Compound; Space group; Case; Method; Remark; Result
HfIrCuAl; #216; -; GGA-PBEsol; -; Debye temperature (elastic) 244.8 K
TaRuIrAl; #47; -; MACE-MPA-0 (machine-learned potential); without LO-TO splitting; highest phonon wavenumber at q = 0 (without LO–TO splitting) 285 cm⁻¹
D019 Ti₃Sn; #194; -; PBEsol+SOC; -; D(E) averaged from about 0.2 eV below to about 0.2 eV above EF 1.105 states/eV per atom
In3AlO6; R3; -; HSE; -; ΔEf -1.95 eV atom⁻¹
Ag₂HgSiTe₄; #121; -; TASK; -; hole conductivity effective mass (directional harmonic mean) 0.179 m₀
Ba₂ZrS₂Se₂; #139; -; PET-OMat-S (machine-learned potential); -; "G_VRH 25.21 GPa; E_Hill 64.93 GPa; C11 107.5 GPa; C12 26.96 GPa; C13 25.64 GPa; C33 88.99 GPa"
InGaNSb; #31; -; GGA-PBEsol; -; "D(E) averaged from about 0.2 eV below to about 0.2 eV above EF 0.188 states/eV per atom; G_VRH 30.18 GPa; E_Hill 80.02 GPa; polycrystalline Poisson's ratio ν (Hill average) 0.326; polycrystalline longitudinal sound velocity 4.285 km s⁻¹; aggregate shear-wave velocity VS 2.179 km s⁻¹"
ordered HfRhAs₀.₅P₀.₅; #115; -; optB88-vdW; -; effective mass of electrons 0.16 m₀
Ga₃P₂As; #119; (001) in-plane biaxial strain of -3%, no out-of-plane cell relaxation; r²SCAN; -; "average distance from each atom to its closest neighbor 2.333 angstrom; shortest As–neighbor distance in the first coordination shell 2.382 angstrom; maximum first-shell bond length around arsenic 2.382 angstrom"
Mg₂Zr₃In₃; #21; -; MACE-MPA-0 (machine-learned potential); doubtful: the cell and its end members may not have kept one structure; mixing energy relative to MgZr₃ and MgIn₃ in the I4/mmm structure -88.30 meV per atom
BaMnGa2Ge; P4/mmm; -; revTPSS; -; D(E) averaged from about 0.2 eV below to about 0.2 eV above EF 0.414 states/eV per atom
In₇Pb₂; #162; -; OFR2; -; average volume per atom 26.7 Å³/atom